DFT results

formula  case  functional  remark  result
an interstitial N2 molecule in amorphous InGaZnO4 of low density (5.24 g/cm³)  at a site beside a void where it rests at charge 0 as an N2 molecule, with N bonded to no metal, and N bonded to In at 2.61 Å, Fermi level at the conduction band minimum, against N2 gas  HSE06  a learned potential made the glass; not checked against measurements; without dispersion; one site in one model  E^f (q = 0) 0.23 eV
EtCp adsorbed on Mo(110)  -  optB88-vdW//rev-vdW-DF2  the same calculation in rev-vdW-DF2 missed its lab check  formation energy ΔEf with respect to gaseous CH₄ and H₂ 4.62 eV
Al(CH3)2Cl2 adsorbed on Al-terminated γ-TiAl(110)  -  RPBE//rev-vdW-DF2  the same calculation in rev-vdW-DF2 missed its lab check; some starts fell apart, so it may be short-lived  formation energy referenced to solid Al and gas-phase CH₄, HCl and H₂ -1.49 eV
CH₃C(O)₂CHC(CH₂)O/Ru(101̄1)  -  rev-vdW-DF2  this method missed its lab check  ΔE_form with CH₄, H₂O and H₂ gases as the energy reference 3.44 eV
CH₃CHNHCH₃ on Co/Si-terminated CoSi₂(110)  -  optB88-vdW//rev-vdW-DF2  the same calculation in rev-vdW-DF2 missed its lab check  ΔE_form with CH₄, NH₃ and H₂ gases as the energy reference 1.28 eV
Al(CH₃)₃Cl on Al/Co-terminated CoAl(110)  -  RPBE//rev-vdW-DF2  the same calculation in rev-vdW-DF2 missed its lab check; some starts fell apart, so it may be short-lived  formation energy referenced to solid Al and gas-phase CH₄, HCl and H₂ 1.20 eV
CCCC/Rh(211)  -  optB88-vdW//rev-vdW-DF2  the same calculation in rev-vdW-DF2 missed its lab check  formation energy ΔEf with respect to gaseous CH₄ and H₂ 5.89 eV